Simulation summary

HSE06 run on HfO2 (orthorhombic, Pca21, polar) with 6.25% of the anions replaced by S, stress-free, Hf32O60S4 cell finished: mean static dielectric constant at fixed strain = 23.8, static k value along the long a-axis at fixed strain = 20.4, low-frequency dielectric constant along [010], clamped cell = 23.8, clamped static relative permittivity along the polar axis c = 27.3
LDA run on rs-CaO (16-f.u. supercell, 8 Ca replaced with Zn), one quasi-random cell, stress-free, space group P1, pseudocubic axes a ≤ b ≤ c, single domain at 0 K and fixed strain (remark: the same calculation in r2SCAN+rVV10 missed its lab check) finished: avg. static dielectric constant κ = 21.2, static relative permittivity along the a axis = 20.9, static dielectric tensor component εbb = 21.5, c-axis static κ = 21.4
PBEsol run on t-phase ZrO2 (space group P42/nmc) with 3.12 cation% Ba and 3.12 cation% W, stress-free, one quasi-random Zr30BaWO64 cell (remark: the same calculation in r2SCAN+rVV10 missed its lab check; functionals disagree widely) finished: mean static dielectric constant at fixed strain = 57.5, smallest principal static relative permittivity, strain-clamped = 22.7, median principal value of the static relative permittivity tensor, constant strain = 61.7, largest principal static εr at constant strain = 88.2
PBEsol run on polar o-HfO2 co-doped on the cation sublattice with La (12.5%) and Mo (6.25%), stress-free, one quasi-random Hf26La4Mo2O64 cell finished: mean static dielectric constant at fixed strain = 26.9, static k value along the long a-axis at fixed strain = 21.9, low-frequency dielectric constant along [010], clamped cell = 31.0, clamped static relative permittivity along the polar axis c = 27.9
r2SCAN run on polar orthorhombic (Pca21) Hf0.5Zr0.5O2 with Gd on 6.25% of the cation sites, Ge on 3.12% of the cation sites and compensating vacancies on 1.56% of the O sites, stress-free, one quasi-random Zr15Hf14Gd2GeO63 cell finished: mean static dielectric constant at fixed strain = 25.1, static k value along the long a-axis at fixed strain = 21.0, low-frequency dielectric constant along [010], clamped cell = 26.6, clamped static relative permittivity along the polar axis c = 27.7
PBEsol run on monoclinic (P21/c) ZrO2 with Sr on 6.25% of the cation sites and Nb on 12.5% of the cation sites, stress-free, one quasi-random Zr26Nb4Sr2O64 cell finished: mean static dielectric constant at fixed strain = 22.6, smallest principal static relative permittivity, strain-clamped = 17.9, median principal value of the static relative permittivity tensor, constant strain = 24.0, largest principal static εr at constant strain = 25.9
HSE06 run on t-phase Hf0.5Zr0.5O2 (space group P42/nmc) with 9.38 cation% Sc and 9.38 cation% V, stress-free, one quasi-random Hf13Zr13Sc3V3O64 cell (remark: the same calculation in r2SCAN+rVV10 missed its lab check; the tetragonal cell is distorted, and is tetragonal only on average) finished: mean static dielectric constant at fixed strain = 41.1, smallest principal static relative permittivity, strain-clamped = 21.7, median principal value of the static relative permittivity tensor, constant strain = 45.0, largest principal static εr at constant strain = 56.8
LDA run on HfO2:Y,W (12.5 and 6.25 cat%, respectively) in the monoclinic P21/c phase, stress-free, one quasi-random Hf26Y4W2O64 cell finished: mean static dielectric constant at fixed strain = 18.5, smallest principal static relative permittivity, strain-clamped = 14.9, median principal value of the static relative permittivity tensor, constant strain = 19.4, largest principal static εr at constant strain = 21.4
HSE06 run on tetragonal (P42/nmc) ZrO2 with Y on 3.12% of the cation sites and Cl on 1.56% of the anion sites, stress-free, one quasi-random Zr31YO63Cl cell (remark: the same calculation in r2SCAN+rVV10 missed its lab check; the tetragonal cell is distorted, and is tetragonal only on average; the cell is held, and may deform if free) finished: mean static dielectric constant at fixed strain = 40.8, smallest principal static relative permittivity, strain-clamped = 19.4, median principal value of the static relative permittivity tensor, constant strain = 37.9, largest principal static εr at constant strain = 64.9
LDA run on polar orthorhombic (Pca21) ZrO2 with Nd on 6.25% of the cation sites and compensating vacancies on 1.56% of the O sites, (001) film at 0% biaxial strain, one quasi-random Zr30Nd2O63 cell (remark: not checked against measurements) finished: mean static dielectric constant at fixed strain = 25.4, clamped out-of-plane dielectric constant of the film (static) = 28.0, one third of the trace of the optical dielectric tensor = 5.43, static k value along the long a-axis at fixed strain = 21.5, low-frequency dielectric constant along [010], clamped cell = 26.9, clamped static relative permittivity along the polar axis c = 28.0
r²SCAN+rVV10 run on polar orthorhombic (Pca21) ZrO2 with Sc on 6.25% of the cation sites and H on 3.12% of the anion sites, stress-free, one quasi-random Zr30Sc2O62H2 cell finished: mean static dielectric constant at fixed strain = 24.4, static k value along the long a-axis at fixed strain = 20.8, low-frequency dielectric constant along [010], clamped cell = 25.6, clamped static relative permittivity along the polar axis c = 26.7
r²SCAN+rVV10 with PBEsol's Born charges and ε∞ run on (K,Nb)-substituted perovskite BaTiO3 with 2 K_Ba and 2 Nb_Ti in a 8-f.u. cell, one quasi-random cell, stress-free, space group Cm, pseudocubic axes a ≤ b ≤ c, single domain at 0 K and fixed strain (remark: this method missed its lab check; the cell is polar, so this may be a frozen ferroelectric's response) finished: avg. static dielectric constant κ = 108, static relative permittivity along the a axis = 144, static dielectric tensor component εbb = 144, c-axis static κ = 36.6
HSE06 run on monoclinic (P21/c) Hf0.5Zr0.5O2 with Sc on 3.12% of cation sites and H on 1.56% of anion sites, stress-free, one quasi-random Zr16Hf15ScO63H cell finished: mean static dielectric constant at fixed strain = 17.9, smallest principal static relative permittivity, strain-clamped = 15.2, median principal value of the static relative permittivity tensor, constant strain = 18.5, largest principal static εr at constant strain = 20.0